Simulation summary

[SG4] barium aluminum bismuth oxide (Ba2AlBiO6) (Fm-3m, cubic): longitudinal speed of sound in a polycrystal = 5.866 km/s, transverse speed of sound in a polycrystal = 3.463 km/s, elastic Debye temperature = 482.2 K